Simulation summary

Within HSE06 on r²SCAN geometries, a Zn atom (bonded to 4 O; 3.24 Å from the defect) at an O vacancy holding one H (charge +1; as H on metal; the missing O was bonded to 2 In and 2 Zn; nearest metals Zn at 1.9 Å, In at 2.2 Å, In at 2.4 Å, Zn at 2.7 Å and Zn at 3.6 Å) in In-Zn-O in the amorphous phase (In:Zn at. ratio 1:5) (remark: such values missed their lab check; a learned potential made the glass) is found to have a ⁶⁷Zn quadrupole coupling C_Q (eQV_zz/h) of -19.2 MHz.
Within LAK on r²SCAN geometries, a Zn atom (with a share of the trapped electrons; neighbours O at 1.93 and 1.96 Å; H at 2.05 Å; nearest metal Zn at 2.35 Å; 1.82 Å from the defect) at an O vacancy with one H 2.6 Å away (charge -1; as H on metal; the missing O was bonded to 1 Ga and 2 Zn; the metals nearest to the vacant site are Zn at 1.4 Å, Zn at 1.5 Å, Zn at 1.8 Å, Ga at 2.5 Å and Zn at 2.9 Å) in Ga-Zn-O in the amorphous phase (Ga:Zn at. ratio 1:5) (remark: such values missed their lab check; a learned potential made the glass; it may ionize in a larger cell; metals trap two of the electrons, and in HSE06 such forms are almost never as stable as charge +1) is found to have a ⁶⁷Zn quadrupole coupling C_Q (eQV_zz/h) of 30.7 MHz and an asymmetry parameter of the nuclear quadrupole interaction of 0.45.
A Zn atom (bonded to 5 O; 3.14 Å from the defect) at interstitial H (charge -1; as H on metal; nearest metals Zn at 1.6 Å, Zn at 1.7 Å, Zn at 2.3 Å, Zn at 2.5 Å and Ga at 2.9 Å) in Ga-Zn-O in the amorphous phase (Ga:Zn at. ratio 1:2) was studied in r2SCAN meta-GGA (remark: such values missed their lab check; a learned potential made the glass; usually not the lowest form at this charge), where its ⁶⁷Zn quadrupole coupling C_Q (eQV_zz/h) equals 14.7 MHz and its asymmetry parameter of the nuclear quadrupole interaction equals 0.53.
Within r2SCAN meta-GGA, a Zn atom (bonded to 4 O; 2.39 Å from the defect) at an O vacancy holding one H (charge -1; as H on metal; the missing O was bonded to 2 Ga and 2 Zn; nearest metals Ga at 1.6 Å, Ga at 2.1 Å, Zn at 2.4 Å, Zn at 3.3 Å and Zn at 3.4 Å) in Ga-Zn-O in the amorphous phase (Ga:Zn at. ratio 2:1) (remark: such values missed their lab check; a learned potential made the glass; metals trap two of the electrons; includes a lasting rearrangement of the glass) is found to have a ⁶⁷Zn quadrupole coupling C_Q (eQV_zz/h) of -23.2 MHz and an asymmetry parameter of the nuclear quadrupole interaction of 0.64.
A Zn atom (bonded to 4 O at 1.85 to 2.05 Å) in In-Zn-O in the amorphous phase (In:Zn at. ratio 1:1) (defect-free, quenched sample 6) was studied in LAK on r²SCAN geometries (remark: such values missed their lab check; a learned potential made the glass), where its ⁶⁷Zn quadrupole coupling C_Q (eQV_zz/h) equals -26.5 MHz.
Within r2SCAN meta-GGA, a Zn atom (bonded to 4 O; 2.42 Å from the defect) at interstitial H (charge -1; as a hydroxyl; nearest metals Ga at 2.3 Å, Zn at 2.4 Å, In at 2.7 Å, Zn at 2.8 Å and In at 2.9 Å) in amorphous indium gallium zinc oxide with an atomic ratio of In:Ga:Zn = 5:1:3 (remark: such values missed their lab check; a learned potential made the glass; it may ionize in a larger cell; metals trap two of the electrons, and in HSE06 such forms are almost never as stable as charge +1; includes a lasting rearrangement of the glass) is found to have a ⁶⁷Zn quadrupole coupling C_Q (eQV_zz/h) of 24.0 MHz and an asymmetry parameter of the nuclear quadrupole interaction of 0.78.
Within LAK on r²SCAN geometries, a Zn atom (bonded to 5 O; 3.90 Å from the defect) at an O vacancy (charge 0; the missing O was bonded to 2 In and 2 Zn; nearest metals In at 1.6 Å, In at 1.9 Å, Zn at 2.3 Å, Zn at 2.7 Å and Zn at 2.9 Å) in amorphous indium gallium zinc oxide with an atomic ratio of In:Ga:Zn = 5:1:6 (remark: such values missed their lab check; a learned potential made the glass; the sign means little, as η is near 1) is found to have a ⁶⁷Zn quadrupole coupling C_Q (eQV_zz/h) of -14.1 MHz.
A Zn atom (with a share of the trapped electrons; neighbours O at 1.98, 2.03 and 2.04 Å; nearest metal Zn at 2.35 Å; 2.24 Å from the defect) at interstitial H (charge -1; as a hydroxyl; nearest metals Zn at 2.2 Å, In at 2.5 Å, Zn at 2.5 Å, Zn at 2.6 Å and Zn at 2.7 Å) in amorphous In-Zn oxide (In:Zn = 1:2) was studied in HSE06 on r²SCAN geometries (remark: such values missed their lab check; a learned potential made the glass; it may ionize in a larger cell; metals trap two of the electrons, and in HSE06 such forms are almost never as stable as charge +1; includes a lasting rearrangement of the glass), where its ⁶⁷Zn quadrupole coupling C_Q (eQV_zz/h) equals -13.3 MHz and its asymmetry parameter of the nuclear quadrupole interaction equals 0.80.